{"formula": "(0001) surface of β-Si₃N₄ terminated by NH₂ (6.0 nm⁻²) and NH (6.0 nm⁻²)", "case": "etch step (*N)2(*NH)SiCl + HCl(g) → (*N)(*NH)SiCl2 + *NH (HCl breaking the Si-N back bond (to *N)), cell area 1.50 nm²", "xc": "RPBE//r2SCAN+rVV10", "remark": "r2SCAN+rVV10 missed its lab check on barriers; a higher saddle may lie on the way; a proton is already shared or passed in the adsorbed state; the saddle covers only part of the step", "activation energy from the adsorbed state [eV]": 3.17}
{"formula": "hydroxylated (010) surface of β-Ga₂O₃ with OH densities of 5.8 nm⁻² (terminal) and 5.8 nm⁻² (bridging)", "case": "Ga atom (in C4H10GaO3; bonded to 2 C, and to 2 O of the surface) of the adsorbed product of the step O-GaEt2* + O3 → O-GaEt(CH2CH2-OOOH)* (earlier: GaEt3 binds at O-H and loses Et as C2H6), areal coverage of 0.73 per square nanometer", "xc": "r2SCAN+rVV10", "remark": "the product may have lower forms", "smallest bond length d(Ga–C) [Å]": 1.97, "Ga-C bond length (max) [Å]": 1.98, "shortest Ga–O bond length to the surface [Å]": 1.92, "largest Ga(adsorbate)–O(surface) bond distance [Å]": 1.98, "z − z(top heavy atom of the adsorbate-free surface) [Å]": 0.0}
{"formula": "ordered Hf₀.₅Zr₀.₅O₂", "sg": "Pc, No. 7", "case": "F(O)-Ga(Hf) complex, polar orthorhombic phase, Hf and Zr in alternate (001) planes, charge +1, spin 1/2, on the O site with 2 Hf and 1 Zr at a mean 2.11 Å, about C1 symmetry, nucleus: O with 1 Ga at 1.95 Å and 2 Zr at 2.05 to 2.20 Å, 2.76 Å from the atom with the most spin", "xc": "r2SCAN on HSE06 geometries", "remark": "a lower, rearranged state exists", "¹⁷O NQCC [MHz]": -2.97, "∫(ρ↑ − ρ↓) dV over the atom's Voronoi cell [electrons]": 0.036}
{"formula": "Co", "sg": "P6₃/mmc, No. 194", "case": "[0001]-oriented step edge on the (101̄0) face, (31̄2̄0) vicinal slab, no reconstruction, step height 1 layer, terrace width 6.1 Å, short first interlayer spacing on the terrace, second-lowest-energy step-edge termination (PBEsol), minimum coordination number 5 at Co", "xc": "RPBE on rescaled PBEsol geometries", "remark": "such dipoles came out smaller than the few measured ones", "step-edge dipole p_step per unit cell along the step (positive if the work function drops) [D]": 0.320}
{"formula": "(η⁵-C₅H₅)Ni(NO) → Si₂H₆ thermal ALD cycle for Ni₂Si on Ni-terminated δ-Ni₂Si(100) (axes b < a < c)", "case": "doses: 10 Pa for 2 s then 100 Pa for 10 s, with 5 s purges", "xc": "a mean-field microkinetic model on RPBE//rev-vdW-DF2 (worse than guessing on published processes)", "remark": "this model missed its lab check; the precursor already loosens a ligand as it lands; the model has no sink for the precursor's carbon, so any that stays limits growth; saturation is unsure, as dense layers rebuild the surface; no growth of Ni2Si; that may be false, as this functional puts deposition too far uphill; not yet steady", "net areal density of Ni atoms added per cycle at 100 °C [atoms/nm²]": 0.00, "net areal density of Si atoms added per cycle at 100 °C [atoms/nm²]": 0.00}
{"formula": "vapor-phase conversion of B(CH₃)₃ and SiH₃N(CH₃)₂ into B(CH₃)₂(N(CH₃)₂) and SiH₃CH₃ via exchange of ligands", "xc": "ωB97X-D3(BJ)", "R_B–C (reacting bond in reactant 1) [Å]": 1.58, "Mayer bond index for the B-C bond that reacts in the first reactant": 1.19, "Hirshfeld atomic charge on boron in reactant 1 [e]": 0.20, "r(Si-N) for the reacting bond of reactant 2 [Å]": 1.72, "Mayer bond order (MBO) of the reactive Si–N bond in the second reactant": 1.11, "q(Si) (Hirshfeld, second reactant) [e]": 0.34}
{"formula": "Si₀.₅Ge₀.₅(100)-2×1 passivated with one hydrogen atom per dimer atom", "case": "recoil ejection of SiH from the surface, kick 50° from the outward normal at a random open azimuth to the group SiH as a whole, which has 3 Si-Ge bonds to the surface and whose Si lies 1.47 Å below the highest atom, 1.22 nm² cell at 0 K, one trajectory after a recoil of 8.626 eV, the departing fragment being the kicked atoms with any ligands that hung on them, less any that have broken away", "xc": "r2SCAN molecular dynamics", "magnetic moment within the departing fragment's atomic spheres at 10.83 fs [Bohr magnetons]": 0.00, "magnetic moment within the departing fragment's atomic spheres at 23.6 fs [Bohr magnetons]": 0.00, "magnetic moment within the departing fragment's atomic spheres at 40.92 fs [Bohr magnetons]": 0.01, "magnetic moment within the departing fragment's atomic spheres at 62.96 fs [Bohr magnetons]": 0.14, "magnetic moment within the departing fragment's atomic spheres at 86.08 fs [Bohr magnetons]": 0.15, "magnetic moment within the departing fragment's atomic spheres at 110.96 fs [Bohr magnetons]": 0.17}
{"formula": "amorphous 3:2:1 indium-gallium-zinc oxide", "case": "In atom (bonded to 5 O; to 6 O without the defect; 3.15 Å from the defect) at an O vacancy holding two H (charge +2; as one H on metal and a hydroxyl; the missing O was bonded to 2 In, 1 Ga and 1 Zn; nearest metals Zn at 1.8 Å, Ga at 1.9 Å, In at 2.8 Å, In at 2.8 Å and In at 3.2 Å)", "xc": "LAK on r2SCAN geometries", "remark": "such values missed their lab check, which had only other elements; a learned potential made the glass", "¹¹⁵In quadrupolar coupling constant C_Q [MHz]": 327}
{"formula": "reaction CpRh(CO)2(g) + CH₃CH₂OH(g) → Rh(CH₃CH₂O)(CO)₂(g) + C5H6(g)", "xc": "transition-state theory with Eckart tunneling on r2SCAN-D4//ωB97X-D3(BJ)", "remark": "the same calculation in ωB97M-V missed its lab check on rates", "log10(k_∞/cm³ molecule⁻¹ s⁻¹) at 100 °C": -28.8, "log10(k_∞/cm³ molecule⁻¹ s⁻¹) at 200 °C": -24.7, "log10(k_∞/cm³ molecule⁻¹ s⁻¹) at 300 °C": -22.5, "log10(k_∞/cm³ molecule⁻¹ s⁻¹) at 400 °C": -21.3}
{"formula": "monoclinic ZrO2", "sg": "P21/c", "case": "Nb on Zr's site, charge -1, spin 1, about C1 symmetry, nucleus: O with 2 Zr at 2.01 to 2.09 Å and 1 Nb at 2.13 Å, 2.13 Å from the atom with the most spin", "xc": "HSE06", "smallest-magnitude principal value of the ¹⁷O hyperfine tensor [MHz]": 0.60, "¹⁷O principal hyperfine coupling constant (middle by magnitude) [MHz]": 3.31, "¹⁷O A-tensor eigenvalue of largest magnitude [MHz]": 6.04, "core contribution to the ¹⁷O Fermi contact term [MHz]": 0.92}
{"formula": "3C-SiC (F-43m) with Be on 1.56% of the Si sites (7.6×10²⁰ cm⁻³)", "case": "periodic array of neutral dopants, at the undoped r2SCAN lattice, site symmetry 3m, no spin-orbit coupling", "xc": "LAK on r2SCAN geometries", "remark": "not checked against measurements; another form is close in energy, and other methods may prefer it", "unfolded spectral weight at the Fermi wave vector k_F [%]": 72, "fraction of the band's weight on beryllium at the Fermi surface [%]": 4.4, "fraction of the band on the replaced host atom prior to doping, at the Fermi surface [%]": 0.4}
{"formula": "shorted metal-ferroelectric-metal structure of Pca2_1 HfO₂(001) with W(110) as top and bottom electrodes", "case": "8 cation planes thick, bcc W strained to fit the film, abrupt single-domain model, polarization counted from cubic fluorite, with 1/2 O removed and 1/2 N added for each outermost cation at its top interface, polarized away from the top interface, at the interface that the polarization points toward", "xc": "r2SCAN+rVV10", "remark": "not checked against measurements", "O(film)–W(electrode) contacts per unit interface area [per nm²]": 8.9, "minimum distance between O in the film and W in the electrode [Å]": 2.02, "average O(film)–W(electrode) bond length [Å]": 2.11, "Hf(film)–W(electrode) contacts per unit interface area [per nm²]": 30.6, "minimum distance between Hf in the film and W in the electrode [Å]": 2.82, "average Hf(film)–W(electrode) bond length [Å]": 3.27}
{"formula": "Ga dangling bond (backed by two As and one O) with Si in place of the Ga near the interface of Al2O3 on Ga-terminated GaAs(001)", "case": "0.7 Å into the GaAs from interface 1, its upper cation-terminated (001) face against Al₂O₃", "xc": "TASK", "remark": "one site in one model; the same calculation in HSE06 missed its lab check", "energy of the +1/0 transition level relative to the valence-band edge of GaAs [eV]": 0.56}
{"formula": "Si solute at the Σ5(210)[001] STGB in fcc Al", "case": "1 solute atom per 0.89 nm²", "xc": "PBEsol", "remark": "the same calculation in r2SCAN missed its lab check", "min E_seg vs. substitutional solute in bulk Al (E_seg < 0: segregation favored) [eV]": -0.26}
{"formula": "ordered Mg₀.₅Zn₀.₅O", "sg": "Pmc2₁, No. 26", "case": "Cuᵢ center, atomically ordered alloy, each species in equilibrium with its pure elemental phase", "xc": "rev-vdW-DF2 with HSE06 band edges", "remark": "a lower state may be missing; not checked against measurements", "defect formation energy at mid-gap [eV]": 2.22, "equilibrium charge state for a mid-gap Fermi level [e]": 1}
{"formula": "originally bare rutile-type GeO₂(110) slab with 3.7 O nm⁻² removed and 2 Cl added in place of each", "case": "1.07 nm² supercell", "xc": "HSE06//r2SCAN+rVV10", "remark": "sensitive to the slab's thickness", "change in vacuum level on surface modification, aligned to the potential in the slab interior [eV]": -0.02}
{"formula": "antimonselite (Sb₂Se₃)", "case": "Zr(Sb) center, at the 4c position, 5 × Se at ⟨d⟩ = 2.84 Å, Δμ = 0 for every species exchanged, relative to its elemental phase", "xc": "HSE06", "remark": "a hybrid suits this metal reservoir poorly; not checked against measurements", "defect formation energy at mid-gap [eV]": -3.18, "equilibrium charge state for a mid-gap Fermi level [e]": 1, "energy of formation for net charge +1 with the electron chemical potential at the VBM [eV]": -3.90, "energy of formation for net charge -1 with the electron chemical potential at the VBM [eV]": -1.59}
{"formula": "Si₃H₈ adsorbed on a silicon-terminated NbSi₂(101̄2) slab precovered with 9.1 chlorine atoms per nm²", "case": "supercell area of 1.53 nm²", "xc": "r2SCAN+rVV10//rev-vdW-DF2", "remark": "the layer has a lower arrangement that the search missed; the search may have missed a lower arrangement of the layer; may include a further rebuilding of the surface; a rough estimate, and no saddle", "E_pen through the adlayer (relative to the gas phase) [eV]": 1.51}
{"formula": "amorphous Ga-Zn oxide (Ga:Zn = 1:5)", "case": "O atom (bonded to 4 Zn at 1.92 to 2.00 Å) (the lower in coupling of 2 such), defect-free, quenched sample 7", "xc": "LAK on r2SCAN geometries", "remark": "such values missed their lab check; a learned potential made the glass; the sign means little, as η is near 1", "¹⁷O quadrupolar coupling constant C_Q [MHz]": 2.03}
{"formula": "non-crystalline HfO₂ layer over a non-crystalline Al₂O₃ underlayer", "case": "O atom (bonded to 1 H at 1.01 Å, 1 Al at 1.88 Å and 2 Hf at 2.33 to 2.47 Å; bonded to the added H; 1.1 Å into the amorphous HfO2 from the interface) at interstitial H (charge +1; 0.7 Å into the amorphous HfO2 from the interface) in a stack", "xc": "HSE06", "remark": "one small model of the interface; includes a wider rearrangement of the stack", "ground-state IAO charge of O [e]": -0.80}
{"formula": "3-atom Nb cluster on θ-TaN(0001) with a full layer of NH in the sites of the next N", "case": "without surface reaction", "xc": "PBEsol", "remark": "the same calculation in r2SCAN+rVV10 missed its lab check; rests on an intact structure that is metastable against reacting with the surface; an idealized termination", "ΔE(upright or heaped − flat-lying) [eV]": 0.41}
{"formula": "gas-phase formation of TaH₂(CH₃)Cl₂ and BH₂CH₃ from TaH(CH₃)₂Cl₂ and BH₃ via ligand exchange", "xc": "PW6B95-D3(BJ)//ωB97X-D3(BJ)", "remark": "not checked against measurements", "H(TS) − ΣH(isolated starting reactants) at 298 K for step 2 of 2 on the singlet path [kJ/mol]": -119.7}
{"formula": "uncovered (110) face of tungsten", "case": "band of the antisymmetric N-C stretch of CH3 bonded to N (mixed with the rock of CH3 bonded to N; the lower in wavenumber of 2 such; one mode per cell) at the reacting site after the step SiMe3(NMe2) → SiMe3* + NMe2*, 1.1 nm² surface cell", "xc": "rev-vdW-DF2", "remark": "the product may have lower forms", "average length of the stretching bonds [Å]": 1.478}
{"formula": "SiMe3Cl adsorbed on bare amorphous Al2O3", "case": "coverage 0.90 per nm², reacted: split into SiC3H9 (on O) and Cl (on Al), 1 Si-Cl bond opened", "xc": "r2SCAN+rVV10", "remark": "not checked against measurements; one small patch, and a learned potential made the glass; other products may be lower", "reactive adsorption energy relative to the gas-phase molecule (negative = exothermic) [eV]": -2.39}
{"formula": "bare TiC(100)", "case": "ordered monolayer of the phosphonic acid C6H7O3P (R-PO(OH)2 → RPO3H* + ½ H2, R = phenyl), 4.29 molecules per nm², 2 per cell", "xc": "r2SCAN+rVV10 on rev-vdW-DF2 geometries", "remark": "not checked against measurements", "energy change per molecule on reaction of the gas with the uncoated surface (negative if energy is released) [eV]": -2.21, "surface work function prior to functionalisation [eV]": 4.55}
{"formula": "ferroelectric Pca2_1 Hf₀.₅Zr₀.₅O₂(001) film sandwiched between Ti-terminated TiN(111) electrodes under short-circuit conditions", "case": "8 cation planes thick, ordered alloy, rock-salt TiN strained to fit the film, single domain, polarization counted from cubic fluorite, with Si in place of all the outermost cations at its top interface, at the top electrode", "xc": "spin-polarized r2SCAN+rVV10 on geometries relaxed without spin", "remark": "the same calculation in r2SCAN+rVV10 missed its lab check; an interface reacted; includes any change in the interface's bonding", "electron barrier with polarization pointing away from the electrode minus that with it pointing toward the electrode [eV]": 1.13}
{"formula": "amorphous 3:1:2 indium-gallium-zinc oxide", "case": "O atom (bonded to 1 In, 1 Ga and 1 Zn; 2.72 Å from the defect) at an O vacancy with one H 3.3 Å away (charge -1; as H on metal; the missing O was bonded to 3 In and 1 Zn; the metals nearest to the vacant site are In at 1.7 Å, In at 2.1 Å, In at 2.5 Å, In at 2.7 Å and Zn at 3.7 Å)", "xc": "HSE06 on r2SCAN geometries", "remark": "such values missed their lab check; a learned potential made the glass; it may ionize in a larger cell; metals trap two of the electrons, and in HSE06 such forms are almost never as stable as charge +1", "¹⁷O quadrupolar coupling constant C_Q [MHz]": 5.74}
{"formula": "dissociation of adsorbed MoOF₄ into adsorbed MoOF₃ and F on CH₃-precovered Mo(110) (7.1 CH₃ per nm²)", "case": "supercell area of 1.12 nm²", "xc": "RPBE//rev-vdW-DF2", "remark": "the layer rearranges into a higher form than its reference, and a lower one may exist; the barrier may be too high, as the path starts above the reactants' lowest state; the reactant is unbound in this method, so this means little", "intrinsic activation energy of the surface step, from the adsorbed reactant [eV]": 0.43}
{"formula": "gas-phase silylation reaction Pt(acac)2 + SiH₂Cl₂ ⟶ Pt(SiHCl₂)(acac) + H(acac)", "case": "Hacac: acetylacetone (enol), acac: acetylacetonate", "xc": "PBE0-D3(BJ)//ωB97X-D3(BJ)", "remark": "not checked against measurements", "H(TS) − ΣH(isolated starting reactants) at 298 K for step 2 of 2 on the singlet path [kJ/mol]": 25.9}
{"formula": "gaseous Ir(thd)", "case": "name: (2,2,6,6-tetramethyl-3,5-heptanedionato)iridium", "xc": "binary-encounter-Bethe (BEB) theory on G0W0 levels//ωB97X-D3(BJ)", "remark": "not checked against measurements", "Maxwellian-averaged ionization rate coefficient at an electron temperature of 2 eV [m³/s]": 3.1e-15, "Maxwellian-averaged ionization rate coefficient at an electron temperature of 3 eV [m³/s]": 1.6e-14, "Maxwellian-averaged ionization rate coefficient at an electron temperature of 5 eV [m³/s]": 7.6e-14, "Maxwellian-averaged ionization rate coefficient at an electron temperature of 10 eV [m³/s]": 3.3e-13}
{"formula": "amorphous Ga-Zn oxide (Ga:Zn = 2:1)", "case": "Ga atom (bonded to 4 O; 3.95 Å from the defect) at interstitial H (charge -1; as a hydroxyl; nearest metals Ga at 2.5 Å, Zn at 2.5 Å, Ga at 2.5 Å, Ga at 2.7 Å and Ga at 2.8 Å)", "xc": "LAK on r2SCAN geometries", "remark": "such values missed their lab check; a learned potential made the glass; metals trap two of the electrons", "quadrupole interaction constant C_Q of the ⁷¹Ga nucleus [MHz]": 11.7}
{"formula": "Si-O bond breaking by H2O, with assistance from HF, in the water-solvated Si(OH)₂F-OSi(OH)₃ cluster model of SiO₂", "case": "3 added explicit waters, c(etchant) = 1 mol/L, along the associative path", "xc": "PBE0-D3(BJ)/SMD//B3LYP-D4", "remark": "this method missed its lab check", "relative Gibbs energy of the pre-reactive complex (25 °C, separated reactants as zero) [kJ/mol]": 4.5, "free energy of TS1 (Si–O formation with H transfer) relative to the isolated reactants at 25 °C [kJ/mol]": 55.5, "relative Gibbs energy of intermediate 1 (adduct, 25 °C, separated reactants = 0) [kJ/mol]": 43.1, "ΔG(separated reactants → TS2) at 25 °C (H transfer) [kJ/mol]": 55.9, "G(INT2, adduct) − G(separated reactants) at 25 °C [kJ/mol]": 54.5, "relative Gibbs energy of TS3 (Si-O scission, 25 °C, separated reactants = 0) [kJ/mol]": 58.5}